We ran HSE06 on r²SCAN+rVV10 geometries on polar orthorhombic (Pca21) Hf0.5Zr0.5O2 with La on 12.5% of the cation sites and compensating vacancies on 3.12% of the O sites (clamped to the polar phase's (001) plane at 0% biaxial strain, in its own lowest orientation, one quasi-random Hf14Zr14La4O62 cell) (remark: not checked against measurements) and found that its calculated VBM–CBM gap (counting any defect levels) is 5.30 eV.